Relaxed structures from a DFT study of a free-standing (001) film of 6 cation layers cut from antipolar orthorhombic (Pbca) Hf0.5Zr0.5O2; indexed on a 10.0 × 5.2 × 5.1 Å cell, Hf and Zr in alternate planes, at -3% biaxial strain, bare

They can include metastable forms, forms that only their symmetry keeps from distorting, and reference structures, such as a clean host or a free molecule. Many lattices were held, and may come from another functional. Learned potentials proposed many of the starting structures, and made any amorphous part.

A film (12 Hf, 48 O and 12 Zr atoms), relaxed in r2SCAN+rVV10:
72
Lattice="5.0808 0 0 0 9.7232 0 0 0 29.8" pbc="T T F"
O 1.469 4.021 7.024
O 4.094 6.072 7.052
O 4.322 8.904 7.096
O 4.185 2.1 7.297
Zr 3.243 7.513 8.022
Zr 2.653 2.928 8.142
Hf 0.285 5.073 8.138
Hf 4.815 0.56 8.399
O 1.594 1.345 8.7
O 1.623 6.419 8.746
O 3.849 4.188 9.298
O 3.545 8.978 9.518
O 0.965 9.006 9.723
O 1.31 3.993 9.755
O 4.034 6.602 9.788
O 3.846 1.742 9.966
Hf 2.311 0.483 10.646
Hf 2.46 5.469 10.565
Zr 4.886 3.218 11.01
Zr 4.863 8.076 11.027
O 1.174 6.627 11.541
O 1.122 1.785 11.582
O 3.788 4.719 11.961
O 3.767 9.576 12.061
O 1.263 4.268 12.383
O 1.266 9.127 12.359
O 4.013 2.369 12.773
O 3.975 7.167 12.75
Hf 0.195 0.878 13.338
Hf 0.217 5.734 13.336
Zr 2.723 3.593 13.704
Zr 2.74 8.451 13.714
O 1.454 2.11 14.289
O 1.454 6.968 14.28
O 3.828 0.23 14.709
O 3.829 5.086 14.679
O 1.246 9.492 15.024
O 1.25 4.64 15.063
O 3.596 2.743 15.512
O 3.596 7.597 15.501
Hf 2.342 1.235 16.035
Hf 2.355 6.095 16.052
Zr 4.879 3.956 16.423
Zr 4.898 8.809 16.418
O 1.139 2.527 17.013
O 1.104 7.331 17.008
O 3.834 0.6 17.379
O 3.83 5.455 17.383
O 1.336 0.141 17.669
O 1.321 5.004 17.765
O 3.971 3.086 18.249
O 4.011 7.936 18.224
Hf 0.231 1.603 18.709
Hf 0.215 6.467 18.747
Zr 2.773 9.224 19.122
Zr 2.663 4.259 19.174
O 1.242 7.923 19.791
O 1.129 3.055 19.885
O 4.085 0.744 20.045
O 3.774 5.787 20.038
O 1.474 0.708 20.21
O 1.224 5.482 20.419
O 3.474 3.332 21.078
O 3.384 8.448 21.166
Zr 0.245 9.132 21.42
Hf 2.384 6.784 21.539
Hf 1.86 2.2 21.629
Zr 4.774 4.733 21.75
O 0.753 7.432 22.387
O 0.918 0.745 22.662
O 0.956 3.572 22.664
O 3.451 5.713 22.776
